Simulation summary

## tausonite (SrTiO$_{3}$), vanadium replacing titanium
DD-RSH-CAM results
remark: a charge may not be stable; this method missed its lab check on levels
zero-phonon line energy E$_{ZPL}$ for capture of a hole by the defect with charge -1: 2.43 eV
Franck–Condon relaxation energy on hole trapping by the -1 charge state: 1.17 eV
mean phonon energy ħω for hole capture at q = -1: 89 meV
lower bound on the Huang–Rhys factor S for hole capture in charge state -1: 13.2
classical barrier ΔE$_{b}$ for non-radiative hole capture in the -1 charge state: 0.34 eV
luminescence peak if a centre of charge -1 captures a hole radiatively: 1.26 eV

## γ-InSe (R3m), interstitial Au
r2SCAN+rVV10 with HSE06 band edges results
remark: a lower state may be missing; a charge may not be stable
zero-phonon line energy E$_{ZPL}$ for capture of a hole by the defect with charge 0: 0.83 eV
Franck–Condon relaxation energy on hole trapping by the 0 charge state: 0.48 eV

## Mg3CdTe4 (P-43m), Ti on Mg's site, an ordered alloy
DD-RSH-CAM results
remark: this method missed its lab check on levels
zero-phonon energy for electron capture at a centre of charge +1: 2.25 eV
Franck–Condon shift for electron capture at charge +1: 0.34 eV
⟨ħω⟩ (e⁻ capture, initial q = +1): 22 meV
lower-bound estimate of the Huang–Rhys parameter S for electron trapping in charge state +1: 15.5
classical energy barrier to non-radiative electron capture by the defect in charge state +1: 2.68 eV
photoluminescence peak energy for radiative recombination of a conduction-band electron with the defect in charge state +1: 1.91 eV

## MgZn7Se8 (F-43m), Ru on Zn's site, an ordered alloy, on the 4b site with 4 Se neighbours at a mean 2.47 Å
r2SCAN with HSE06 band edges results
zero-phonon line energy E$_{ZPL}$ for capture of a hole by the defect with charge -1: 1.86 eV
Franck–Condon relaxation energy on hole trapping by the -1 charge state: 0.16 eV
spectral width of the emission at T = 300 K (h⁺ capture, initial q = -1): 0.22 eV

## α-As2Te3 (C2/m), interstitial Mn
r2SCAN+rVV10 with HSE06 band edges results
remark: a lower state may be missing; this method missed its lab check on levels
zero-phonon line energy E$_{ZPL}$ for capture of a hole by the defect with charge 0: 0.47 eV

## sphalerite ZnTe, interstitial platinum atom
r2SCAN+rVV10 with HSE06 band edges results
remark: a lower state may be missing
zero-phonon energy for electron capture at a centre of charge +1: 2.00 eV
Franck–Condon shift for electron capture at charge +1: 0.11 eV
free-to-bound emission linewidth at 300 K (electron capture in charge state +1): 0.18 eV

## InAl$_{3}$P$_{4}$ (P$\bar{4}$3m), antimony replacing aluminum, atomically ordered alloy
DD-RSH-CAM results
zero-phonon line energy E$_{ZPL}$ for capture of a hole by the defect with charge +1: 1.28 eV
Franck–Condon relaxation energy on hole trapping by the +1 charge state: 0.30 eV
mean phonon energy ħω for hole capture at q = +1: 38 meV
lower bound on the Huang–Rhys factor S for hole capture in charge state +1: 7.8
classical barrier ΔE$_{b}$ for non-radiative hole capture in the +1 charge state: 0.81 eV
luminescence peak if a centre of charge +1 captures a hole radiatively: 0.98 eV

## Si$_{2}$CN$_{4}$ (Aea2), interstitial palladium atom
DD-RSH-CAM results
remark: a lower state may be missing; this method missed its lab check on levels
zero-phonon line energy E$_{ZPL}$ for capture of a hole by the defect with charge 0: 3.76 eV
Franck–Condon relaxation energy on hole trapping by the 0 charge state: 1.69 eV
mean phonon energy ħω for hole capture at q = 0: 68 meV
classical barrier ΔE$_{b}$ for non-radiative hole capture in the 0 charge state: 0.64 eV
luminescence peak if a centre of charge 0 captures a hole radiatively: 2.08 eV
spectral width of the emission at T = 300 K (h⁺ capture, initial q = 0): 0.86 eV

## t-Te, interstitial tungsten atom
HSE06 results
remark: an unsure finite-size correction; a lower state may be missing; this method missed its lab check on levels
zero-phonon line energy E$_{ZPL}$ for capture of a hole by the defect with charge 0: 0.36 eV
Franck–Condon relaxation energy on hole trapping by the 0 charge state: 0.11 eV
mean phonon energy ħω for hole capture at q = 0: 13 meV
lower bound on the Huang–Rhys factor S for hole capture in charge state 0: 8.5
classical barrier ΔE$_{b}$ for non-radiative hole capture in the 0 charge state: 0.14 eV
luminescence peak if a centre of charge 0 captures a hole radiatively: 0.25 eV

## HfZrO$_{4}$ (P2$_{1}$), interstitial nitrogen atom, atomically ordered alloy
HSE06 results
remark: a lower state may be missing; this method missed its lab check on levels
zero-phonon energy for electron capture at a centre of charge 0: 3.05 eV
Franck–Condon shift for electron capture at charge 0: 1.64 eV
photoluminescence peak energy for radiative recombination of a conduction-band electron with the defect in charge state 0: 1.41 eV
free-to-bound emission linewidth at 300 K (electron capture in charge state 0): 0.82 eV

## Al$_{7}$BN$_{8}$ (Cm), calcium replacing boron, atomically ordered alloy
HSE06 results
remark: not checked against measurements
zero-phonon energy for electron capture at a centre of charge 0: 4.54 eV
Franck–Condon shift for electron capture at charge 0: 0.81 eV
⟨ħω⟩ (e⁻ capture, initial q = 0): 81 meV
lower-bound estimate of the Huang–Rhys parameter S for electron trapping in charge state 0: 10.0
classical energy barrier to non-radiative electron capture by the defect in charge state 0: 4.29 eV
photoluminescence peak energy for radiative recombination of a conduction-band electron with the defect in charge state 0: 3.73 eV

## zircon-type ZrSiO$_{4}$, copper replacing zirconium
r2SCAN with HSE06 band edges results
remark: this method missed its lab check on levels
zero-phonon energy for electron capture at a centre of charge -1: 4.34 eV
Franck–Condon shift for electron capture at charge -1: 0.93 eV
⟨ħω⟩ (e⁻ capture, initial q = -1): 71 meV
lower-bound estimate of the Huang–Rhys parameter S for electron trapping in charge state -1: 13.0
classical energy barrier to non-radiative electron capture by the defect in charge state -1: 3.16 eV
free-to-bound emission linewidth at 300 K (electron capture in charge state -1): 0.64 eV

## rhombohedral LaAlO$_{3}$ (R$\bar{3}$c), cerium replacing aluminum
DD-RSH-CAM results
remark: not checked against measurements
zero-phonon line energy E$_{ZPL}$ for capture of a hole by the defect with charge 0: 5.05 eV
Franck–Condon relaxation energy on hole trapping by the 0 charge state: 1.11 eV
mean phonon energy ħω for hole capture at q = 0: 91 meV
lower bound on the Huang–Rhys factor S for hole capture in charge state 0: 12.3
classical barrier ΔE$_{b}$ for non-radiative hole capture in the 0 charge state: 3.47 eV
luminescence peak if a centre of charge 0 captures a hole radiatively: 3.93 eV

## MgZnSe$_{2}$ (P$\bar{4}$m2), barium replacing zinc, atomically ordered alloy
r2SCAN+rVV10 with HSE06 band edges + a polaron self-interaction correction results
zero-phonon energy for electron capture at a centre of charge +1: 2.62 eV
Franck–Condon shift for electron capture at charge +1: 0.40 eV
⟨ħω⟩ (e⁻ capture, initial q = +1): 25 meV
classical energy barrier to non-radiative electron capture by the defect in charge state +1: 3.05 eV
free-to-bound emission linewidth at 300 K (electron capture in charge state +1): 0.35 eV

## Ga$_{7}$AlAs$_{8}$ (F$\bar{4}$3m), copper replacing aluminum, atomically ordered alloy
DD-RSH-CAM results
remark: this method missed its lab check on levels
zero-phonon line energy E$_{ZPL}$ for capture of a hole by the defect with charge -2: 0.95 eV
Franck–Condon relaxation energy on hole trapping by the -2 charge state: 0.17 eV
mean phonon energy ħω for hole capture at q = -2: 23 meV
lower bound on the Huang–Rhys factor S for hole capture in charge state -2: 7.3
classical barrier ΔE$_{b}$ for non-radiative hole capture in the -2 charge state: 0.94 eV
luminescence peak if a centre of charge -2 captures a hole radiatively: 0.79 eV

## 3C-GaP, interstitial manganese atom
HSE06 results
remark: a lower state may be missing; this method missed its lab check on levels
zero-phonon line energy E$_{ZPL}$ for capture of a hole by the defect with charge +1: 1.26 eV
Franck–Condon relaxation energy on hole trapping by the +1 charge state: 0.20 eV
mean phonon energy ħω for hole capture at q = +1: 31 meV
lower bound on the Huang–Rhys factor S for hole capture in charge state +1: 6.6
classical barrier ΔE$_{b}$ for non-radiative hole capture in the +1 charge state: 1.37 eV
luminescence peak if a centre of charge +1 captures a hole radiatively: 1.06 eV